Ge2Te2Se (Fdd2)
functional: r2SCAN+rVV10
ρ: 4.88 g/cm3
energy relative to competing phases: 8 meV/atom
crystal binding energy relative to isolated atoms: 3.29 eV per atom

silicon monoselenide (Pnma, No. 62)
functional: r2SCAN+D4
mean atomic volume: 22.0 Å³/atom

BiCu16Ga15Te16S16 (P1, No. 1)
functional: r2SCAN with spin-orbit coupling
valence-band-edge spin splitting calculated with r²SCAN: 8 meV
linear spin-splitting coefficient at the valence band maximum (r2SCAN): 0.39 eV Å
relative weight of the Rashba component in the r2SCAN valence-band-edge spin texture: 69 %
r2SCAN share of the spin texture along one axis near the VBM: 87 %
overall uniaxial spin fraction at the valence band maximum in r²SCAN: 86 %

SrReN3 (C2/c, No. 15)
functional: hybrid DFT (HSE06)
calculated bandgap: 3.01 eV

K3NaSe2 (P21/m)
functional: r2SCAN+rVV10
E_f: -1.30 eV per atom

tetragonal perovskite TiSnO3
functional: DFT (r2SCAN)
ρ: 5.37 g/cm3
energy relative to competing phases: 94 meV/atom
crystal binding energy relative to isolated atoms: 5.76 eV per atom

ZrAl2Ge (I4/mmm, No. 139)
functional: DFT (PBEsol)
shear modulus of elasticity: 70 GPa
modulus of elasticity: 175 GPa

CaBi2Te4(0001) slab (R-3m, No. 166)
functional: r2SCAN+rVV10
ionisation energy: 5.76 eV

La18Ni12O41 (Cm, No. 8), interstitial helium atom
functional: r2SCAN+U
interstitial helium binding energy: -0.73 eV
relaxation volume of one He interstitial: 4.7 Å^3
change in the cell's net magnetic moment due to a single helium interstitial: 0.00 Bohr magnetons

lanthanum copper oxytelluride (P4/nmm, No. 129)
functional: DFT (r2SCAN)
net magnetic moment μ: 0.00 μB per atom

Fe2WO6(110) slab (P4_2/mnm, No. 136)
functional: r2SCAN+U+rVV10
ionisation energy: 7.88 eV

RbCuHfS3 (Cmcm, No. 63)
functional: DFT (r2SCAN)
B_0: 45 GPa